Computed values

Within r2SCAN+rVV10, Tb(10-11) (P63/mmc)/Nb(110) (Im-3m) is found to have a work of separation per unit area of 2.88 J/m2, a minimum atom–atom distance between film and substrate of 2.93 Å and a contact potential across the interface of -1.43 eV.